Simulation summary

Mg2Pd4HgBi in P4/mmm / r2SCAN / mismatch between the occupied Pd d states and those of Cu 0.13 eV